At the PBEsol level, the (110) surface of SrScAgSeTe2 (Cmcm) (8.1 Å film) shows an E_vac − E_CBM of 3.7 eV.
According to HSE06, an Ag5Ti2(110) slab (I4/mmm) (10.2 Å thick film) (remark: doubtful: it includes the strain energy of another functional's geometry) has a surface energy of 1.4 J m-2.
At the PET-OMat-S (machine-learned potential) level, HgZn2S3 (Cmc21) shows a bulk modulus of 62 GPa.
At the PBEsol level, a ZnNi3Sc2(10-10) slab (P63/mmc) (12.9 Å thick film) shows an E_vac − E_F of 3.5 eV.
According to r2SCAN, the (110) surface of Hf2MoRu (P4/mmm) (6.8 Å film) has a surface energy of 2.5 J m-2.
At the HSE06 level, Al substituting for Bi in SrBi2O6 (P-31m) (1 in 6) shows a theoretical maximum bandgap in the neighbourhood of the Fermi energy of 0.871 eV, a theoretical highest occupied to lowest unoccupied eigenvalue gap of 0.578 eV, a net spin magnetization integrated over the cell of 2 μ_B and a maximum spin magnetic moment on a single atom of 0.307 μ_B. As measured, undoped SrBi2O6 (P-31m) has an optical gap of 1.93 eV (diffuse reflectance).
At the r²SCAN+SOC level, P on the Sb site (P(Sb)) in CuLa2SbS5 (Ima2) (1 out of 4) (remark: doubtful: it includes the strain energy of another functional's geometry) shows a substitution energy of 0.3 eV.
At the HSE06 level, the (010) surface of SrRhBi (P21/m) (6.8 Å film) shows a theoretical E_gap of 0.0 eV.
According to r²SCAN+SOC, a neutral Ta vacancy defect (Vac(Ta)) (14-fold site) in TaTi (P4/mmm) (32-atom supercell) has an average DOS within approximately ±0.4 eV of the Fermi level of 1.425 states/eV per atom.
At the r²SCAN+rVV10 level, Si on the Al site (Si(Al)) (site 2 of 3) in ordered In0.5Al0.5N (Cm) (1 out of 8) shows a substitution energy of 1.9 eV.
At the r2SCAN level, a neutral N vacancy defect (Vac(N)) (next to 2 Hf, 2 Ti and 2 Zr) in Ti2ZrHf3N6 (P1) (36-atom supercell) shows an average displacement of first-nearest-neighbor atoms away from the defect site of 0.037 Å and a largest atomic shift in the host crystal of 0.073 Å.
At the PBEsol level, an Au8Pd(110) slab (I4/mmm) (12.2 Å thick film) shows a surface energy of 1.2 J m-2.
According to PBEsol, Cs3RbCd4O2Se4 (P1) has a heat of formation of -1.0 eV per atom.
According to HSE06, an Al6NiRh3(11-20) slab (P3m1) (4.1 Å thick film) has an average DOS within approximately ±0.2 eV of the Fermi level of 0.559 states/eV per atom.
According to PET-OMat-S (machine-learned potential), RhPd3Cr12 (Fm-3) has an average volume per atom of 13 Å3/atom.
At the PBEsol level, the (110) surface of Ti8C2N3 (C2/m) (15.3 Å film) shows a surface energy of 2.7 J m-2.